Crystal & Space group & System & Method & Remark & Result \\
\hline
alpha-Al2O3 & R-3c, No. 167 & Cu atom occupying an Al lattice site, charge -2, atom: O with 3 Al at 1.78 to 1.87 Å and 1 Cu at 1.93 Å, 1.9 Å from the defect & HSE06 ΔSCF on r2SCAN geometries & such values missed their lab check & O 1s XPS chemical shift relative to the defect-free host -1.39 eV \\
amorphous In-Ga-Zn oxide (In:Ga:Zn = 4:1:1) & - & O atom (neighbours In at 2.05 Å (which has 5 O), In at 2.11 Å (6 O), Zn at 2.16 Å (5 O), In at 2.19 Å (6 O)), defect-free, quenched sample 3 & HSE06 ΔSCF on r2SCAN geometries & not checked against measurements; a learned potential made the glass & O 1s chemical shift in binding energy, referenced to the average of all O sites in the defect-free film 0.16 eV \\